r2SCAN+rVV10 gives the reaction MoOF3* + H2 → MoHOF2* + HF on Cu₂O(100) with 5.6 μ-OH per square nanometre (modelling native copper oxide) carrying the O-MoOF₃* from O-H* + MoOF₄ → O-MoOF₃* + HF (A = 1.43 nm² per cell) (remark: the precursor's own reaction is doubtful) a r(Mo–H) for the bond formed, product structure of 1.74 Å.

r2SCAN+rVV10 predicts that the reaction MoOF3* + H2 → MoHOF2* + HF on amorphous Al₂O₃ with 7.2 OH per nm², carrying the product of O-H* + MoOF₄ → O-MoOF₃* + HF (A = 1.11 nm² per cell) (remark: one patch of a glass that a learned potential made; the slab has a lower form) has a r(Mo–H) for the bond formed, product structure of 1.71 Å.

r2SCAN+rVV10 predicts that the reaction Mo(CO)5* + H2 → Mo(CO)4(H2)* + CO on amorphous HfO₂ surface model with OH at 6.7 nm⁻² and a bound Mo(CO)₅ species produced from Mo(CO)₆ with loss of CO (A = 1.19 nm² per cell) (remark: one patch of a glass that a learned potential made) has a r(Mo–H) for the bond formed, product structure of 2.05 Å.

r2SCAN+rVV10 predicts that the reaction Mo(NMe2)3* + H2 → MoH(NMe2)2* + HNMe2 on a-TiO₂ (4.1 OH/nm²) after the reaction O-H* + Mo(NMe2)4 → O-Mo(NMe2)3* + HNMe2 (A = 1.46 nm² per cell) (remark: its electronic state is in doubt; one patch of a glass that a learned potential made; the precursor's own reaction is doubtful) has a r(Mo–H) for the bond formed, product structure of 1.71 Å.

r2SCAN+rVV10 predicts that the reaction Mo(cht)(CO)2* + H2 → Mo(cht)(CO)(H2)* + CO on β-Si3N4(0001) with 6.0 OH and 6.0 NH per nm², carrying the product of Mo(cht)(CO)3 → Mo(cht)(CO)2* + CO (A = 1.50 nm² per cell) (remark: the precursor's own reaction is doubtful; the slab has a lower form) has a r(Mo–H) for the bond formed, product structure of 1.85 Å.

r2SCAN+rVV10 predicts that the reaction MoO(OH)(acac)2* + H2 → MoHO(OH)(acac)* + Hacac on AlN(0001), with NH2 on three in four of the top Al atoms and NH3 on the rest, carrying the product of N-H* + MoO2(acac)2 → N-MoO(OH)(acac)2* (A = 1.00 nm² per cell) (remark: the polar slab has an unscreened field; the precursor's own reaction is doubtful) has a r(Mo–H) for the bond formed, product structure of 1.73 Å.

r2SCAN+rVV10 gives the reaction Mo(CO)2(NO)* + H2 → Mo(CO)(NO)(H2)* + CO on methylated amorphous SiO2 (a model of SiOCH), with 2.8 Si-CH3 and 1.4 OH per nm², carrying the product of O-H* + Mo(MeCp)(CO)2(NO) → O-Mo(CO)2(NO)* + MeCpH (A = 1.45 nm² per cell) (remark: one patch of a glass that a learned potential made; the slab may have a lower form) a r(Mo–H) for the bond formed, product structure of 1.75 Å.

r2SCAN+rVV10 gives the reaction MoOF3* + H2 → MoHOF2* + HF on wurtzite CoO(0001) with 5.7 bridging OH per nm² (a model of cobalt's native oxide), carrying the product of MoOF4 → MoOF3* + F* (1.40 nm² cell) (remark: the precursor's own reaction is doubtful) a r(Mo–H) for the bond formed, product structure of 1.69 Å.